Calculated properties

Q: What does PBEsol give for LuVMo2 [No. 10]?
A: The mean Lu-site bond distance (CN = 14) is 3.002 Å.